Calculated properties

Pm-3m RuAl(100) on Im-3m Fe(100), fit 4
functional: r²SCAN+rVV10
work of separation: 6.72 J/m²
shortest distance across: 2.52 Å
contact potential: 0.562 eV

zinc-blende zinc telluride (110)/orthorhombic lanthanum yttrium oxide (100) stack, coincidence cell 2
functional: r²SCAN+rVV10
work of separation: 1.16 J/m²
shortest distance across: 1.92 Å
interface dipole: 1.16 eV

cubic niobium carbide (100)/cubic lanthanum tristannide (100) stack
functional: r²SCAN+rVV10
work of separation: 1.56 J/m²
shortest distance across: 2.31 Å
contact potential: 0.448 eV

Fm-3m NaCl(100) on R-3m RbNdS2(10-14)
functional: r²SCAN+rVV10
work of separation: 0.322 J/m²
shortest distance across: 2.91 Å
interface dipole: 0.106 eV

rutile ruthenium dioxide (110)/tetragonal zinc fluoride (110) stack
functional: r²SCAN+rVV10
remark: this method failed a lab check: work of separation
work of separation: 1.85 J/m²

Im-3m W(111) on Fm-3m Cu(111)
functional: r²SCAN+rVV10
work of separation: 3.80 J/m²
shortest distance across: 2.39 Å
contact potential: -0.646 eV

trigonal beryllium fluoride (10-10)/monoclinic scandium tantalate (010) stack
functional: r²SCAN+rVV10
work of separation: 1.58 J/m²
shortest distance across: 1.66 Å
interface dipole: 2.02 eV

cubic lead sulfide (100)/kesterite Cu$_2$ZnGeTe$_4$(001) stack
functional: r²SCAN+rVV10
work of separation: 0.614 J/m²
shortest distance across: 2.34 Å

hexagonal titanium(0001)/orthorhombic zinc silicon nitride (010) stack, coincidence cell 2
functional: r²SCAN+rVV10
remark: this method failed a lab check: work of separation
work of separation: 3.70 J/m²

trigonal zirconium ditelluride (0001)/monoclinic vanadium pentoxide (001) stack
functional: r²SCAN+rVV10
remark: this method failed a lab check: work of separation
work of separation: 0.276 J/m²

P4/nmm CuMnAs(100) on Pmn21 Cu3AsS4(010)
functional: r²SCAN+rVV10
remark: this method failed a lab check: work of separation
work of separation: 1.73 J/m²

Fm-3m Al(111) on Fm-3m CaF2(111)
functional: r²SCAN+rVV10
remark: this method failed a lab check: work of separation
work of separation: 0.350 J/m²

cubic sodium fluoride (100)/orthorhombic Te$_2$SO$_7$(010) stack
functional: r²SCAN+rVV10
work of separation: 0.121 J/m²
shortest distance across: 2.38 Å
interface dipole: -0.0825 eV

Fm-3m KF(100) on P4/nmm CaHI(001)
functional: r²SCAN+rVV10
work of separation: 0.172 J/m²
shortest distance across: 3.59 Å
interface dipole: -0.364 eV

hexagonal cobalt(0001)/fluorite-type mercuric fluoride (111) stack
functional: r²SCAN+rVV10
remark: this method failed a lab check: work of separation
work of separation: 2.36 J/m²

rhombohedral gallium oxide (01-12)/foordite tin niobate (100) stack
functional: r²SCAN+rVV10
work of separation: 0.889 J/m²
shortest distance across: 2.18 Å
interface dipole: 0.419 eV

Pm-3m KNiF3(100) on Pm-3m BaSnO3(100)
functional: r²SCAN+rVV10
work of separation: 2.36 J/m²
shortest distance across: 1.94 Å
interface dipole: 1.57 eV

fluorite calcium fluoride (110)/monoclinic bismuth dioxide (100) stack, coincidence cell 3
functional: r²SCAN+rVV10
work of separation: 0.668 J/m²
shortest distance across: 2.38 Å
interface dipole: -0.00745 eV

P63/mmc TaS2(0001) on Fm-3m K2Te(111)
functional: r²SCAN+rVV10
remark: this method failed a lab check: work of separation
work of separation: 0.453 J/m²

cubic yttrium dihydride (110)/cubic beryllium selenide (110) stack
functional: r²SCAN+rVV10
remark: this method failed a lab check: work of separation
work of separation: 1.25 J/m²

fcc platinum(111)/orthorhombic phosphorus pentoxide (100) stack
functional: r²SCAN+rVV10
remark: this method failed a lab check: work of separation
work of separation: 0.242 J/m²

orthorhombic lanthanum gallate (001)/tetragonal copper aluminum disulfide (110) stack
functional: r²SCAN+rVV10
work of separation: 1.45 J/m²
shortest distance across: 1.85 Å
interface dipole: -0.954 eV

cubic scandium oxide (100)/hafnium oxide (001) (Pbca) stack
functional: r²SCAN+rVV10
work of separation: 1.90 J/m²
shortest distance across: 2.01 Å
interface dipole: -0.681 eV

Pm-3m CoGa(111) on R-3c Al2O3(0001)
functional: r²SCAN+rVV10
remark: this method failed a lab check: work of separation
work of separation: 1.48 J/m²

Fm-3m Li2S(110) on I-42d CaGeN2(001), fit 2
functional: r²SCAN+rVV10
work of separation: 1.06 J/m²
shortest distance across: 1.78 Å
interface dipole: 0.322 eV

W-terminated tungsten carbide (0001) with a rhenium(0001) overlayer
functional: r²SCAN+rVV10
work of separation: 5.76 J/m²
work of adhesion (at most twice the metal's surface energy): 5.76 J/m²
contact angle: 37.1 degrees
spacing: 2.31 Å

Fm-3m Co2FeAl(110) on Pnma GdScO3(001)
functional: r²SCAN+rVV10
remark: this method failed a lab check: work of separation
work of separation: 1.68 J/m²

tetragonal hafnium oxide (101)/cubic cadmium telluride (110) stack
functional: r²SCAN+rVV10
work of separation: 0.465 J/m²
shortest distance across: 2.32 Å
interface dipole: -0.175 eV

trigonal CaZn$_2$As$_2$(10-11)/monoclinic hafnium oxide (10-1) stack
functional: r²SCAN+rVV10
work of separation: 1.11 J/m²
shortest distance across: 1.97 Å
interface dipole: 0.487 eV

niobium carbide (001) with a ruthenium(0001) overlayer
functional: r²SCAN+rVV10
work of separation: 3.74 J/m²
work of adhesion (at most twice the metal's surface energy): 3.74 J/m²
contact angle: 81.2 degrees
spacing: 2.09 Å

cubic gallium phosphide (110)/monoclinic dicopper tin trisulfide (010) stack
functional: r²SCAN+rVV10
work of separation: 1.73 J/m²
shortest distance across: 2.23 Å
interface dipole: -0.391 eV

C15 NdPt$_2$(100)/orthorhombic strontium stannate (010) stack
functional: r²SCAN+rVV10
remark: this method failed a lab check: work of separation
work of separation: 3.63 J/m²